{"compound": "SiSn", "space_group": "P3m1", "system": "-1.5% biaxial strain in the (0001) plane", "method": "r2SCAN", "m_e* [mₑ]": 0.27}
{"compound": "Ga2B2N3As", "space_group": "Imm2", "system": "on the lattice of Al2B2N3As", "method": "HLE16", "remark": "doubtful", "m_e* [mₑ]": 0.80}
{"compound": "C8H10P2", "space_group": "P21/c", "method": "HSE06+D3(BJ)", "remark": "doubtful", "m_e* [mₑ]": 1.71}
{"compound": "tungsten hexachloride", "space_group": "R-3", "system": "at 1.5 GPa", "method": "vdW-DF-C09", "remark": "doubtful", "m_e* [mₑ]": 0.99}
{"compound": "PtPdSe2O6", "space_group": "P-1", "system": "-3% uniaxial strain along [001]", "method": "rSCAN", "m_e* [mₑ]": 1.56}
{"compound": "epsilon-tellurium tetraiodide", "method": "LDA", "m_e* [mₑ]": 1.18}
{"compound": "C3H9ClSi", "space_group": "P21/m", "system": "at 8 GPa", "method": "r²SCAN+D3(BJ)", "m_e* [mₑ]": 1.18}
{"compound": "C24H16S2", "space_group": "P2_1/c", "system": "at 0.5 GPa", "method": "rVV10", "m_e* [mₑ]": 2.22}
{"compound": "MgCd3SSe3", "space_group": "P3m1", "system": "-4.5% biaxial strain in the (0001) plane, other dimensions held", "method": "vdW-DF3-opt1", "m_e* [mₑ]": 0.11}
{"compound": "AsAt3", "space_group": "R-3", "method": "HSE06+D3(BJ)", "m_e* [mₑ]": 0.23}
{"compound": "C4H4Cl2HgN2O", "space_group": "P2_1/c", "system": "at 4.5 GPa", "method": "HSE06+D3", "m_e* [mₑ]": 1.45}
{"compound": "C3H10Cl2N2O4", "space_group": "P-1", "method": "rVV10", "remark": "doubtful", "m_e* [mₑ]": 1.32}
{"compound": "H2HgF4", "space_group": "C2/m", "method": "rev-vdW-DF2", "m_e* [mₑ]": 0.67}
{"compound": "C7H3ClN2O2", "space_group": "P-1", "system": "at 3 GPa", "method": "HSE06+D3(BJ)", "m_e* [mₑ]": 4.31}
{"compound": "Sr4GeSeCl2", "space_group": "P2/m", "method": "r2SCAN", "remark": "doubtful: the gap is so narrow that the bands may be inverted", "m_e* [mₑ]": 0.25}
{"compound": "lanthanum yttrium oxide", "space_group": "P-6m2", "system": "-0.8% biaxial strain in the (0001) plane", "method": "LDA", "m_e* [mₑ]": 0.52}
{"compound": "Zn4S2SeTe", "space_group": "Pm", "system": "-2.4% biaxial strain in the (001) plane", "method": "PBEsol", "m_e* [mₑ]": 0.16}
{"compound": "zinc blende SiGe", "method": "HSE06", "m_e* [mₑ]": 0.26}
{"compound": "Zn2CdMgO4", "space_group": "P3m1", "method": "PBEsol", "m_e* [mₑ]": 0.16}
{"compound": "A-type yttrium oxide", "space_group": "P-3m1", "system": "-3% uniaxial strain along [11-20]", "method": "HSE06", "m_e* [mₑ]": 0.78}
{"compound": "C18H12N4", "space_group": "P-1", "system": "at 1.5 GPa", "method": "rVV10", "m_e* [mₑ]": 0.87}
{"compound": "Ag2Li2TiS4", "space_group": "Cm", "method": "PBEsol", "m_e* [mₑ]": 1.17}
{"compound": "C11H8BrN3O", "space_group": "P-1", "system": "at 2 GPa", "method": "r²SCAN+rVV10", "remark": "doubtful", "m_e* [mₑ]": 2.57}
{"compound": "NaCu2VS4", "space_group": "P-42m", "system": "-1.2% uniaxial strain along [110]", "method": "LDA", "m_e* [mₑ]": 2.57}